Computed values

When the (001) surface of NpS2 in P4/nmm (14.9 Å film) is calculated with PBEsol, the work function is 4.44 eV.
When the (11-20) facet of LiVSe2 (lithium vanadium selenide) in R3m (13.4 Å thick layer) is calculated with HSE06, the electron affinity is 4.13 eV.
When Cd_{Al} in Ta2AlC MAX phase (site fraction 1/8) is calculated with LDA, the density of states within about 0.4 eV of the Fermi level is 0.329 states/eV per atom.
When neutral V_{S} (site 5 of 5) in ordered W0.75Mo0.25S1.25Te0.75 in Pm (24-atom host supercell, chemical potentials taken from the elemental phases) is calculated with r2SCAN+rVV10, the defect formation energy is 3.96 eV.
When the (101) facet of Ta4CoP (tantalum cobalt phosphide) in P4/mcc (3.8 Å thick layer) is calculated with PBEsol, the surface energy is 2.68 J/m².
When the (11-20) facet of Zr2TaC2N in P3m1 (4.8 Å thick layer) is calculated with r2SCAN, the work function is 3.43 eV.
We ran r2SCAN on the (100) facet of HfFeNiSi2 (hafnium iron nickel silicide) in I-4m2 (3.7 Å thick layer) and found that its surface energy is 2.32 J/m².
We ran HSE06 on Pb_{Sc} (site 2 of 4) in Sr3Sc4O9 (strontium scandium oxide) in R3 (site fraction 1/8) (remark: doubtful: it includes the strain energy of another functional's geometry) and found that its substitution energy is 7.97 eV.
We ran PBEsol on Mg_{Ta} in gamma′-TaCo3 (site fraction 1/8) and found that its density of states within about 0.4 eV of the Fermi level is 1.263 states/eV per atom.
We ran r2SCAN on Sr3OsO6 (strontium osmium oxide) in P-1 and found that its lattice constant a is 5.819 Å, its lattice constant b is 5.844 Å and its lattice constant c is 5.944 Å.
When Pb_{Ta} (11-fold site) in Ta5Si3 (tantalum silicide) in Fmmm (site fraction 1/20) is calculated with r2SCAN+rVV10+SOC (remark: doubtful: it includes the strain energy of another functional's geometry), the substitution energy is 4.86 eV.
When neutral V_{Sn} in intermetallic Pt9InSn2 in P4/mmm (24-atom host supercell, chemical potentials taken from the elemental phases) is calculated with r2SCAN, the defect formation energy is 2.80 eV.